DFT (PBE) run on Zr2TiN3 (space group C2/m), C2/m order with 50% unlike pairs finished: formation energy = -1.69 eV/atom
AM05 run on SrMg2N2 (strontium magnesium nitride) (space group P4mm) finished: formation energy = -0.78 eV/atom
r2SCAN+D3(BJ) run on P2PbSi (space group P3m1) (remark: doubtful: it includes the strain energy of another functional's geometry) finished: formation energy = 0.02 eV/atom
MACE-MPA-0 (machine-learned potential) run on Ag-Pd-Sn compound Ag3Pd3Sn2 (space group P-6m2) finished: formation energy = -0.25 eV/atom
PET-MAD-S 1.6 (machine-learned potential) run on HgPbSe2 (mercury lead selenide) (space group P3m1) finished: formation energy = -0.34 eV/atom
SevenNet-l3i5 (machine-learned potential) run on S3SeSnW (space group P3m1) (remark: doubtful: it includes the strain energy of another functional's geometry) finished: formation energy = -0.34 eV/atom
PET-OMAD-S (machine-learned potential) run on S3SeZr2 (space group P3m1) (remark: doubtful: it includes the strain energy of another functional's geometry) finished: formation energy = -1.52 eV/atom
SevenNet-l3i5 (machine-learned potential) run on CdSeTeZn (space group P3m1) finished: formation energy = -0.50 eV/atom
LAK run on CaSnZr2O6 (calcium tin zirconium oxide) (space group P4/mmm) (remark: doubtful: it includes the strain energy of another functional's geometry) finished: formation energy = -3.01 eV/atom
optB88-vdW run on CaScSe2Te2Y (space group P2/m) finished: formation energy = -1.73 eV/atom
SevenNet-l3i5 (machine-learned potential) run on Ni-Au compound Ni3Au (space group R-3m) finished: formation energy = 0.18 eV/atom
r2SCAN meta-GGA run on InP (indium phosphide) (space group R-3m) finished: formation energy = -0.25 eV/atom; vs experimental value: InP (F-43m): formation enthalpy -88.7 kJ/mol, or -0.46 eV/atom (298 K)